Calculated properties

Compound	Symmetry	Functional	Result
Ba2Pt2Ga	C2/c, monoclinic	DFT (r2SCAN)	cell volume per atom 25.8 A^3/atom
Ni12GaB5	Immm, orthorhombic	DFT (r2SCAN)	Fermi-level density of states 0.44 per eV per atom